DFT results

| crystal | space group | system | theory | result |
|---|---|---|---|---|
| 2H-tin disulfide | No. 164 | temperature: 600, carriers: electrons, doping: 20 | r²SCAN | polar optical phonon (POP) fraction of intrinsic electron scattering at 600 K 88 %; conduction-band deformation potential 2.3 eV; ε∞ used in AMSET 6.7 |
| ScRbTe₂ | No. 166 | - | AMSET without the carriers' screening of phonons (r2SCAN's bands fitted to HSE06's, with spin-orbit coupling) | polar optical phonon (POP) fraction of intrinsic electron scattering at 600 K 98 % |